Simulation summary

When AgCuC4N6 in Amm2 (periodic 2/2 multilayer) is calculated with M11, the computed E_gap is 8.97 eV. We ran PET-OMAD-S (machine-learned potential) on ordered YSi1.5Ge1.5 in C2/m (periodic 2/2 multilayer) and found that its E_form is -0.48 eV/atom. We ran PET-MAD-S 1.6 (machine-learned potential) on CuIrAgNb in Pmmm and found that its elastic-constant Debye temperature T_D is 220.6 K. When Pt4IrCoMn2 in P4/mmm (periodic 1/1 multilayer) is calculated with HSE06, the computed E_gap is 0.00 eV.